First-principles data

- V_Ga near the interface of SiO$_2$ on the polar faces of Al$_{0.25}$Ga$_{0.75}$N, Al$_{0.25}$Ga$_{0.75}$N (000$\bar{1}$) N-face against SiO$_2$, interface 2, 3.9 Å into Al$_{0.25}$Ga$_{0.75}$N, site bonded to 4 N: DFT (r2SCAN) (remark: one site in one model; not converged with the cell's size; an unsure charge correction; the same calculation in HSE06 missed its lab check) effective correlation energy U_eff at charge state -1 0.28 eV, effective correlation energy U_eff at charge state -2 0.39 eV